Computed values

formula & symmetry & case & theory & remark & substitution energy [eV] \\
\hline
Al$_3$GaN$_4$ & P$\bar{4}$2m & Sn$_\text{Ga}$ defect, under -3% of biaxial strain in the (001) plane, 1 in 4 & DFT-LDA & doubtful: it includes the strain energy of another functional's geometry & 3.68 \\
GeMg$_4$O$_8$Si & P3m1 & Sn$_\text{Mg}$ defect (site 2 of 2), 1 in 8 & DFT (PBE) & - & 3.83 \\